Computed values

compound  space group  case  method  remark  result
ZnBa₂Si₂O₇  C2/c  substitutional Cl on the O site (site 4 of 4), 1 in 14  r²SCAN+D3(BJ)  -  substitution energy 4.90 eV
YZr5Zn6  Immm  (001) surface, 21.2 Å film  hybrid DFT (HSE06)  -  calculated band-gap energy 0.00 eV
NiIrMnV  Pmmm  -  DFT-PBEsol  doubtful  DOS near E_F (about ±0.4 eV) 0.798 states/eV per atom; DOS spin polarization near E_F -3.25 %; maximum atom-resolved spin moment 1.889 Bohr magnetons
(110)-oriented Al₃CuNiCo surface  P4mm  4.1 Å film  PBEsol+SOC  -  DOS near E_F (about ±0.2 eV) 0.745 states/eV per atom; maximum atom-resolved spin moment 0.466 Bohr magnetons; max. abs. orbital moment on a single atom 0.043 Bohr magnetons
(112̄0)-oriented Ga₄ZnAs₄S surface  R3m  4.0 Å film  DFT-PBEsol  -  calculated band-gap energy 1.59 eV
tetragonal CuSrO₂  -  substitutional Li on the Cu site, 1 in 8  r²SCAN+rVV10  doubtful: the cells may be in different spin or electronic states, so their differences needn't come from the stated change  DOS near E_F (about ±0.4 eV) 0.163 states/eV per atom
Ta₃B₄  Immm  substitutional Pd on the Ta site (7-fold site), 1 in 15  HSEsol  -  DOS near E_F (about ±0.4 eV) 0.194 states/eV per atom
PtCr₃N  R3̄m  substitutional O on the N site, 1 in 7  DFT (r2SCAN)  -  DOS near E_F (about ±0.4 eV) 0.912 states/eV per atom; DOS spin polarization near E_F 59.08 %; maximum atom-resolved spin moment 2.288 Bohr magnetons
Co₃Ru₃Ge₂Si₄  Amm2  neutral Co antisite on the Ge site, 36-atom cell  HISS  -  DOS near E_F (about ±0.4 eV) 0.218 states/eV per atom; DOS spin polarization near E_F 30.70 %; net spin magnetic moment per cell 10.86 Bohr magnetons; maximum atom-resolved spin moment 1.744 Bohr magnetons
(112̄0)-oriented ScY₃C₂Se₂ surface  P3m1  7.3 Å film  DFT-PBEsol  -  surface formation energy 1.34 J m⁻²
Hf2In5  -  (100) film, about 10 Å thick, with Mg for the outermost In  hybrid DFT (HSE06)  -  calculated band-gap energy 0.00 eV
AlIn₅AsP₃Sb₂  Pm  -  DFT (r2SCAN)  -  mean separation ⟨d⟩ between phosphorus and its 4 closest neighbors 2.577 Å; mean separation ⟨d⟩ between arsenic and its 4 closest neighbors 2.655 Å
ZnAgAu₄Mg₂  P4/mmm  neutral N interstitial, 32-atom cell, from the pure elements  hybrid DFT (HSE06)  doubtful: it includes the strain energy of another functional's geometry  energy of formation 2.66 eV
CdBeSe₂  Pna2₁  -  DFT (LDA)  -  effective mass of electrons 0.15 m_e
ordered Hf₀.₈Zr₀.₂S₂  P3̄m1  substitutional Ta on the Hf site (site 2 of 2), 1 in 12  HSE06+D3(BJ)  doubtful  net spin magnetic moment per cell 0.500 Bohr magnetons; maximum atom-resolved spin moment 0.214 Bohr magnetons
(010)-oriented Pt₃Ti₂ surface  Cmcm  7.1 Å film  hybrid DFT (HSE06)  -  DOS near E_F (about ±0.2 eV) 0.399 states/eV per atom
Bi₂Y₃S  P3̄m1  -  DFT-PBEsol  -  formation energy -1.30 eV atom⁻¹
Rb₂IBrF₂  Cmcm  -  SevenNet-l3i5 (machine-learned potential)  -  atomic volume 29.6 Å3/atom
BaRh4Sn6  I-42m  (001) surface, 9.6 Å film  r²SCAN+SOC  doubtful: it includes the strain energy of another functional's geometry  surface formation energy 0.93 J m⁻²
(001)-oriented Au₄La surface  I4/mmm  9.7 Å film  hybrid DFT (HSE06)  doubtful: it includes the strain energy of another functional's geometry  surface formation energy 0.80 J m⁻²
(101)-oriented GaZnZr₄ surface  P4/mcc  4.1 Å film  hybrid DFT (HSE06)  -  DOS near E_F (about ±0.2 eV) 0.895 states/eV per atom
CrSb3S8  R-3m  sheet, 1 layer  DFT (r2SCAN)  doubtful: it includes the strain energy of another functional's geometry  formation energy -0.37 eV atom⁻¹
(100)-oriented EuFCl surface  P4/nmm  10.1 Å film  DFT-PBEsol  -  net magnetization 2.33 μB/atom
(010)-oriented Ca₂N₂S surface  C2/c  3.9 Å film  hybrid DFT (HSE06)  -  E_vac − E_VBM 3.24 eV